First-principles data

S-site Sn in zinc blende ZnS (No. 216) was studied in hybrid DFT (HSE06), where its emission width at 300 K (electron capture at charge +1) equals 0.41 eV.

Within r2SCAN+rVV10, Pca2₁ HfO₂ with 6.25% Gd on cation sites, compensated by vacancies on 1.56% of O sites ((001) film at -2% biaxial strain, one quasi-random Hf30Gd2O63 cell, lowest unconstrained path found for polarization reversal in 32 formula units) (remark: not checked against measurements; the path passes a structure below both polar states) is found to have a switching barrier of 30.0 meV per formula unit.

Within HISS, O-site Se in c-indium(III) oxide (net spin 1 μB at charge +3 and 0 μB at charge +2, in a metastable form at charge +3) (remark: it has rearranged away from the named sites; one charge is never the lowest (negative U); such barriers missed their lab check, and real ones can be far lower) is found to have a classical capture barrier from the configuration-coordinate curves (electron capture at charge +3) of 1.12 eV and a Marcus capture barrier (electron capture at charge +3) of 1.54 eV.

Within B3LYP-D4/C-PCM, the transition state in the aqueous cleavage of the Hf-O bond of Hf(OH)3-OHf(OH)3 (a cluster model of HfO2) by water (6 further explicit waters, in pure water, hydrolysis; at this point: Hf-O breaks) is found to have a Hf-O distance (bond to the leaving group) of 3.009 Å and a magnitude of the imaginary frequency of 83 cm-1.

Within PBE0-D3(BJ)/SMD//B3LYP-D4 with no outer waters and a literature proton hydration energy, the redox pair [Co(C₂O₄)(H₂O)₄]⁺/[Co(C₂O₄)(H₂O)₄]⁰ (aqueous, n = 1) (ligand, in any protonation state: oxalate) (remark: the same calculation in ωB97M-V/SMD missed its lab check; the method's mean absolute error on like measurements is 0.38 V) is found to have a standard reduction potential vs SHE of 1.96 V.

Within ωB97M-V/SMD//B3LYP-D4, transition state 2 of the Si(NH₂)₂(OH)-NH₂ + H₂PO₄⁻ reaction in water (Si-N cleavage, silicon nitride cluster model) (3 further explicit waters, etchant at 1 mol/L, associative path; at this point: Si-N breaks) is found to have a Si-N Wiberg bond order (bond to the leaving group) of 0.12, an intrinsic atomic orbital charge on the central Si of 1.83 e and an intrinsic atomic orbital charge on the leaving N of -0.84 e.

Within hybrid DFT (HSE06), Ge on Te's site in zinc-blende CdTe (F-43m) is found to have a distance from the Ge atom to its nearest neighbour, Te (charge +4) of 2.78 Å, a displacement of the Ge atom from the lattice site (charge +4) of 2.64 Å, a distance from the Ge atom to its nearest neighbour, Cd (charge +2) of 2.51 Å, a displacement of the Ge atom from the lattice site (charge +2) of 2.00 Å, a distance from the Ge atom to its nearest neighbour, Cd (charge 0) of 2.60 Å and a displacement of the Ge atom from the lattice site (charge 0) of 0.80 Å.

Within HSE06 ΔSCF on r2SCAN+rVV10 geometries, a C atom (in C4H11N2Sb; bonded to 3 H and N; C-N 1.45 Å) of the adsorbed product of the step O-Sb(NMe2)2* + H → O-Sb(NMe2)(NMeCH2)* + H2 (earlier: Sb(NMe2)3 binds at O-H and loses NMe2 as HNMe2) on α-cristobalite SiO2(101) with 4.9 single silanols per nm² (coverage 0.61 per nm²) (remark: not checked against measurements; the product may have lower forms; less sure, as electrons probably drifted into a level that the hole pulls down) is found to have a core-level C 1s binding-energy shift (relative to C bonded to 3 H and N in gaseous Sb(NMe2)3) of 0.90 eV.

The etch step (*N)2(*NH)SiCl + Cl2(g) → (*N)(*NH)SiCl2 + *NCl (Cl2 breaking the Si-N back bond (to *N)) on β-Si3N4(0001) with 6.0 Cl and 6.0 NH per nm² (1.50 nm² cell) was studied in r2SCAN+rVV10, where its length of the new Si-Cl bond in the product equals 2.06 Å and its length of the new N-Cl bond in the product equals 1.76 Å.

substitutional CH₃ on the Te site in a freestanding 2H-MoTe₂ monolayer was studied in hybrid DFT (HSE06) (remark: the defect holds the carrier little better than the perfect sheet does; the same atoms are lower as another defect; such values missed their lab check), where its transition level above valence band (-1/-2) equals 1.91 eV, its transition level below conduction band (-1/-2) equals -0.34 eV and its transition level relative to the vacuum level (-1/-2) equals -3.31 eV.

Within hybrid DFT (HSE06), a C dangling bond (backed by three Si) near the interface of SiO2 on the polar faces of 4H-SiC (0.8 Å into the 4H-SiC from interface 2, the C face, (000-1), of 4H-SiC against SiO2, total charge -1, reaction: C-H → bare C + H in a nearby bond) (remark: one path at one site in one model; the bonds that change differ from those named; the products have a lower arrangement; this method missed its lab check) is found to have an energy of the final state relative to the neutral passivated site alone and an electron at the conduction edge of 4H-SiC of 3.76 eV.

Within transition-state theory with Eckart tunneling on PBE0-D3(BJ)//ωB97X-D3(BJ), the gas-phase reaction between SiH₂Cl₂ and SiHCl yielding the insertion product SiH₂ClSiHCl₂ (remark: the same calculation in ωB97M-V missed its lab check on rates; overstated, as the saddle lies below the reactants; may be far slower at low pressure) is found to have a log10 of the rate constant in cm³ molecule⁻¹ s⁻¹ (100 °C, high-pressure limit) of -11.4, a log10 of the rate constant in cm³ molecule⁻¹ s⁻¹ (200 °C, high-pressure limit) of -12.0, a log10 of the rate constant in cm³ molecule⁻¹ s⁻¹ (300 °C, high-pressure limit) of -12.4 and a log10 of the rate constant in cm³ molecule⁻¹ s⁻¹ (400 °C, high-pressure limit) of -12.6.